{"formula": "BeTe(110)/BaSnO3(100) interface, coincidence cell 2", "xc": "r2SCAN+rVV10", "separation work [J/m2]": 1.19, "minimum atom–atom distance between film and substrate [Å]": 1.52, "interfacial dipole energy [eV]": 1.20}
{"formula": "HfS2(0001)/RbDyO2(0001) interface", "xc": "r2SCAN+rVV10", "separation work [J/m2]": 0.530, "minimum atom–atom distance between film and substrate [Å]": 3.45, "interfacial dipole energy [eV]": 3.96}
{"formula": "Fm-3m Al(111) on Pm-3m NbRh3(111)", "xc": "r2SCAN+rVV10", "separation work [J/m2]": 4.92, "minimum atom–atom distance between film and substrate [Å]": 2.51, "Φ(Al) − Φ(NbRh3) [eV]": -0.981}
{"formula": "P6/mmm MgB2(0001) on Fm-3m ZrO2(111)", "xc": "r2SCAN+rVV10", "remark": "this method failed a lab check: work of separation", "separation work [J/m2]": 1.25}